DFT results

According to mBEEF, rhombohedral Cu₂TeCl₆ (R-3) (remark: doubtful: it includes the strain energy of another functional's geometry) has an E_form of -0.66 eV per atom.

At the PET-OMat-S (machine-learned potential) level, rhombohedral intermetallic ZrTaCo₃Ni (R3m) shows an E_form of -0.27 eV per atom.

At the optB86b-vdW level, tetragonal intermetallic Sn₂HgBi₂ (P4/mbm) (remark: doubtful: it includes the strain energy of another functional's geometry) shows an E_form of 0.06 eV per atom.

At the PET-OMAD-S (machine-learned potential) level, monoclinic tin lead cadmium telluride (SnPb₂CdTe₄) (P2/m) shows an E_form of -0.32 eV per atom.

According to TM, orthorhombic CsPbCl₃ (Pnma) (remark: doubtful: it includes the strain energy of another functional's geometry) has an E_form of -1.64 eV per atom.

At the PBEsol level, Lu4Zr3O12 (P1) shows an E_form of -3.58 eV per atom.

At the MACE-MPA-0 (machine-learned potential) level, Sr4Au2O (I4/mmm) shows an E_form of -1.21 eV per atom.

According to r²SCAN+rVV10, tetragonal nickel copper telluride (NiCuTe) (P4/nmm) has an E_form of -0.07 eV per atom.

At the PET-MAD-S 1.6 (machine-learned potential) level, monoclinic Be₃CuSe₂Te₂ (C2) shows an E_form of -0.51 eV per atom.

At the LDA level, orthorhombic intermetallic W₃TaMo₂Al₂ (Pmm2) shows an E_form of -0.18 eV per atom.

According to PET-MAD-S 1.6 (machine-learned potential), rhombohedral Fr₂HCl (R-3m) has an E_form of -1.10 eV per atom.

According to r²SCAN, Li2Cd2Ag (P4/m) has an E_form of -0.20 eV per atom.

At the PBEsol level, monoclinic GeS₂ (Pc) shows an E_form of -0.35 eV per atom. Experimentally, GeS2 (phase not stated) has a formation enthalpy of -0.4332 eV/atom (298 K).

According to PBEsol, cubic Hf₃ZrMn₄Rh₄Ge₄ (P-43m) has an E_form of -0.51 eV per atom.

According to N12, orthorhombic BaSr₃Zr₂S₄Te₄ (Amm2) has an E_form of -1.52 eV per atom.

According to PET-OMat-S (machine-learned potential), orthorhombic intermetallic ScZr₂In₃ (Cmmm) has an E_form of -0.36 eV per atom.